Simulation summary

Q: What does SCAN+rVV10 give for Co2PdFe9 (P4/mmm)?
A: The net magnetization is 2.38 μB/atom.

Q: What does mBEEF give for Ti$_2$TaV$_3$C$_4$ (P-3m1) (external pressure of 12 GPa)?
A: The net magnetization is 0.25 μB/atom.

Q: What does DFT (PBEsol) give for Hf$_2$FeIr$_3$ (Cmmm) (uniaxial [001] strain of +1.5%, laterally clamped)?
A: The net magnetization is 0.34 μB/atom.

Task: estimate the DFT (PBEsol) result for CoAu$_6$Al (P4/mmm) (remark: not the ground state).
Answer: net magnetization 0.00 μB/atom

Task: estimate the DFT (PBEsol) result for Fe3Au2 (P4/mmm).
Answer: net magnetization 1.63 μB/atom

Q: What does r2SCAN meta-GGA give for Rb$_3$FeO$_4$ (I4/mmm)?
A: The net magnetization is 0.62 μB/atom.

Q: What does HISS give for MnFeRhGe (F-43m) (under biaxial strain of -1.6% in the (111) plane) (remark: doubtful: the cells may be in different spin or electronic states, so their differences needn't come from the stated change)?
A: The net magnetization is 1.60 μB/atom.

Q: What does r2SCAN+rVV10 give for Sr$_2$CoO$_3$Cl (P4/nmm) (FM state) (remark: doubtful: the run may have ended in a false, metastable or unconverged electronic or spin state)?
A: The net magnetization is 0.46 μB/atom.

Q: What does r2SCAN meta-GGA give for Pu2Rh2In (P4/mbm) (+1.5% shear strain between [110] and [001])?
A: The net magnetization is 1.96 μB/atom.

Task: estimate the DFT-LDA result for TiMnTe$_4$ (P-3m1).
Answer: net magnetization 0.38 μB/atom

Q: What does AM05 give for TaFe4Hg (F-43m)?
A: The net magnetization is 1.12 μB/atom.

Q: What does r2SCAN+rVV10 give for MoNi$_3$ (R-3m) (in the MoPd$_3$ lattice)?
A: The net magnetization is 0.54 μB/atom.

Q: What does MGGAC give for Cr$_3$GaHfSe$_8$ (R3m) (uud state)?
A: The net magnetization is 0.23 μB/atom.

Q: What does r2SCAN meta-GGA give for Fe$_{14}$CoCd (Cmmm) (ε$_{biax}$ = +2.4% in the (001) plane, all other strains zero)?
A: The net magnetization is 2.48 μB/atom.

Task: estimate the DFT (PBEsol) result for weberite-type Gd$_3$NbO$_7$ (C222$_1$) (applied [010]–[100] shear of +1.5%).
Answer: net magnetization 1.91 μB/atom

Q: What does r2SCAN meta-GGA give for PuNi$_5$ (P6/mmm) (under biaxial strain of +1% in the (0001) plane)?
A: The net magnetization is 1.07 μB/atom.

Task: estimate the DFT (PBEsol) result for RuRh$_4$Ni$_5$ (P3m1).
Answer: net magnetization 0.39 μB/atom

Task: estimate the PBEsol+SOC result for Cr$_3$AlN$_2$ (P6$_3$/mmc).
Answer: net magnetization 0.84 μB/atom

Q: What does DFT-LDA give for NiAu (R-3m)?
A: The net magnetization is 0.18 μB/atom.

Task: estimate the DFT (PBEsol) result for FeCuGa$_2$ (P4/mmm).
Answer: net magnetization 0.38 μB/atom

Task: estimate the HSE06 hybrid DFT result for MnRuBr$_6$ (C2/m) (under biaxial strain of -0.8% in the (010) plane).
Answer: net magnetization 0.87 μB/atom

Q: What does HSE06 hybrid DFT give for Mg2MnPN4 (Fmm2)?
A: The net magnetization is 0.00 μB/atom.

Q: What does v2-sregTM give for MnPt$_3$ (P4/mmm) (ε$_{biax}$ = +2.4% in the (001) plane, all other strains zero)?
A: The net magnetization is 0.00 μB/atom.
Measurements on unstrained MnPt3 (Cu3Au type, Pm-3m) find a saturation moment per atom of 1.01 μB (0 K, ordered state).

Task: estimate the r2SCAN meta-GGA result for CsK$_2$RhO$_2$ (I4/mmm) (under biaxial strain of +2% in the (001) plane).
Answer: net magnetization 0.33 μB/atom

Q: What does MGGAC give for C4H24Cl2N8NiO8S4 (P-1)?
A: The net magnetization is 0.04 μB/atom.

Task: estimate the DFT (PBEsol) result for spinel GeFe$_2$O$_4$ (under biaxial strain of -1% in the (111) plane).
Answer: net magnetization 1.14 μB/atom

Q: What does DFT-LDA give for Ba$_3$Fe$_2$PbO$_9$ (P-3m1) (remark: not the ground state)?
A: The net magnetization is 0.51 μB/atom.

Task: estimate the PBEsol+SOC result for Sc4FeCo3 (P4/mmm).
Answer: net magnetization 0.03 μB/atom

Task: estimate the r2SCAN meta-GGA result for Fe6In2SnPb3 (Imm2) (remark: not the ground state).
Answer: net magnetization 1.25 μB/atom

Q: What does DFT-LDA give for Co5Al (P-62m) (+2% biaxial strain in the (0001) plane)?
A: The net magnetization is 1.05 μB/atom.

Q: What does r2SCAN meta-GGA give for CuFeS$_2$ (P-4m2) (in the CuAlS$_2$ lattice)?
A: The net magnetization is 1.11 μB/atom.

Q: What does r2SCAN meta-GGA give for K$_2$VCl$_5$Br (I4mm)?
A: The net magnetization is 0.11 μB/atom.